[r2SCAN meta-GGA] Al3Cu2Y in P6/mmm: formation energy = -0.49 eV per atom
[r2SCAN+rVV10] CaTiS3 (calcium titanium sulfide) in Pm-3m: formation energy = -1.65 eV per atom
[MACE-MPA-0 (machine-learned potential)] Pb2ZnRh4Fe in P4/mmm: formation energy = -0.08 eV per atom
[TM] Pd5VTe in P4/mmm (remark: doubtful: it includes the strain energy of another functional's geometry): formation energy = -0.22 eV per atom
[PET-MAD-S 1.6+D3(BJ) (machine-learned potential)] SnH2F2 in C2/c (remark: doubtful: it relaxed to a cell whose proportions differ from the given one's by over 8%): formation energy = -1.24 eV per atom
[optPBE-vdW] Al2CoGd in Cmmm (remark: doubtful: it includes the strain energy of another functional's geometry): formation energy = -0.49 eV per atom
[r2SCAN meta-GGA] SrMg2AgSi in I4mm: formation energy = -0.33 eV per atom
[DFT-LDA] Al3Ga5TeSe7 in P3m1 (remark: doubtful: it includes the strain energy of another functional's geometry): formation energy = -0.55 eV per atom